First-principles data

| formula | symmetry | system | experimental value | functional | remark | result |
|---|---|---|---|---|---|---|
| RuCo3Ni2Cu2 | P-1 | - | - | DFT-r2SCAN | - | mean Co–neighbor distance (12 nearest neighbors) 2.536 Å |
| NaICl2 | P6_3/mmc, no. 194 | (10-10)-oriented surface, film 15.2 angstroms in thickness | - | HSEsol | - | electron affinity χ 4.36 eV |
| BaInTaO5 | - | (110) film, slab thickness of about 11 Å, indexed in the ordered cell, Ba atoms nearest the surface replaced with Ca | - | DFT-HSE06 | - | calculated band gap E_g 4.21 eV |
| Sc2SbTe | P4/mmm, no. 123 | (110)-oriented surface, film 14.5 angstroms in thickness | - | BEEF-vdW | - | average DOS within approximately ±0.2 eV of the Fermi level 0.569 states/eV per atom |
| InGa5N5As | Cm, no. 8 | - | - | mBEEF | - | average DOS within approximately ±0.4 eV of the Fermi level 0.044 states/eV per atom |
| AlZrTaO6 | P42nm | (100) surface, 9.3 Å film | - | DFT-r2SCAN | - | ionization energy 8.00 eV |
| MgSn3O4 | C2/m, no. 12 | - | - | rVV10 | - | min. optical phonon freq. at Γ (imag. as negative) 61.25 cm⁻¹ |
| Zr3TaS8 | R-3m | neutral S vacancy (next to 1 Ta and 2 Zr), 24-atom cell, from the pure elements | - | PET-OMAD-S (machine-learned potential) | doubtful: it includes the strain energy of another functional's geometry | formation energy 3.45 eV |
| Nb4ZnSnC2 | P-6m2, no. 187 | (11-20)-oriented surface, film 6.3 angstroms in thickness | - | DFT-HSE06 | - | calculated band gap E_g 0.00 eV |
| Ru2CuO6 | P4_2/mnm, no. 136 | neutral H interstitial (H_i), pure-element reservoirs, 36-atom supercell | - | DFT-HSE06 | doubtful: it includes the strain energy of another functional's geometry | formation energy -1.36 eV |
| Ni7GeSb2P2 | I4/mmm | - | - | mBEEF | - | average DOS within approximately ±0.4 eV of the Fermi level 0.425 states/eV per atom |
| ZnAs4 | P2_1/c, no. 14 | - | - | DFT-r2SCAN | - | mean Zn–neighbor distance (6 nearest neighbors) 2.716 Å |
| Cr3N2 | R-3c, no. 167 | (0001)-oriented surface, film 4.7 angstroms in thickness | - | DFT-HSE06 | doubtful: it includes the strain energy of another functional's geometry | surface energy σ 1.83 J/m^2 |
| WReSe4 | Pmmn, no. 59 | sheet, 2-layer | - | r2SCAN+D3(BJ) | - | average DOS within approximately ±0.2 eV of the Fermi level 0.420 states/eV per atom |
| Tl2Sn2S3 | C2/c, no. 15 | - | - | DFT-r2SCAN | - | a 14.48 Å; b-axis length 8.115 Å; c-axis length 7.112 Å |
| MgCdSSe | Pm, no. 6 | (010)-oriented surface, film 18.7 angstroms in thickness | - | HSE12 | doubtful: it includes the strain energy of another functional's geometry | surface energy σ 0.45 J/m^2 |
| Y2Ge3N4O3 | - | (100) film, slab thickness of about 8 Å, indexed in the ordered cell, N atoms nearest the surface replaced with As | - | DFT-HSE06 | - | calculated band gap E_g 1.09 eV |
| SrTa2O6 | P-31m | - | SrTa2O6 (orthorhombic, Pnma): band gap = 4.4 eV | HISS | - | calculated minimum direct band gap 6.925 eV |
| PtCoRh4Al6 | Amm2, no. 38 | - | - | PET-OMat-S (machine-learned potential) | - | incompressibility 184 GPa |
| MgMnAu14 | P4/mmm, no. 123 | neutral O interstitial (O_i), 32 atoms/cell | - | DFT-HSE06 | doubtful | M_tot per cell 9.617 μ_B |
| Y3CuAl3Si2 | P-62m | - | - | DFT-PBEsol | - | incompressibility 95 GPa |
| Zr2Ti2C3 | C2/m, no. 12 | (010)-oriented surface, film 8.1 angstroms in thickness | - | DFT-PBEsol | - | calculated band gap E_g 0.00 eV |
| La4PdPSe2 | P2/m | - | - | HISS | - | incompressibility 71 GPa |
| MgZr2N3 | Pnma | - | - | DFT-HSE06 | doubtful: it includes the strain energy of another functional's geometry | heat of formation -1.62 eV per atom |